- amorphous In₂O₃, In atom (bonded to 6 O; 3.62 Å from the defect) at interstitial H (charge +1; as a hydroxyl; nearest metals In at 2.6 Å, In at 2.6 Å, In at 2.6 Å, In at 2.7 Å and In at 2.8 Å): r²SCAN (remark: not checked against measurements; a learned potential made the glass; without the cell's charged background, about 0.2 eV higher per unit of positive charge; with the core hole its sign may differ) initial-state In 1s core-level shift (CLS) from the mean In binding energy in the defect-free film -0.43 eV, initial-state indium 1s core-electron binding energy minus that of the same atom without the defect 0.05 eV
- non-crystalline In–Ga–Zn oxide with [In]:[Ga]:[Zn] = 4:1:1, In atom (bonded to 4 O and 1 H; to 6 O without the defect; 2.18 Å from the defect) at an O vacancy with one H 4.0 Å away (charge -1; as H on metal; the missing O was bonded to 4 In; the metals nearest to the vacant site are In at 1.7 Å, In at 1.9 Å, In at 2.0 Å, Zn at 3.7 Å and Ga at 3.8 Å): r²SCAN (remark: not checked against measurements; a learned potential made the glass; metals trap two of the electrons, and in HSE06 such forms are almost never as stable as charge +1; without the cell's charged background, about 0.2 eV higher per unit of positive charge; with the core hole its sign may differ) initial-state In 1s core-level shift (CLS) from the mean In binding energy in the defect-free film 0.00 eV, initial-state indium 1s core-electron binding energy minus that of the same atom without the defect 0.23 eV
- a-InGaO (In:Ga = 3:1), In atom (bonded to 5 O and 1 H; to 6 O without the defect; 2.09 Å from the defect) at interstitial H (charge -1; as H on metal; nearest metals In at 1.7 Å, In at 2.1 Å, In at 2.9 Å, Ga at 3.0 Å and In at 3.6 Å): r²SCAN (remark: not checked against measurements; a learned potential made the glass; usually not the lowest form at this charge; includes a lasting rearrangement of the glass; without the cell's charged background, about 0.2 eV higher per unit of positive charge; with the core hole its sign may differ) initial-state In 1s core-level shift (CLS) from the mean In binding energy in the defect-free film -0.07 eV, initial-state indium 1s core-electron binding energy minus that of the same atom without the defect 0.05 eV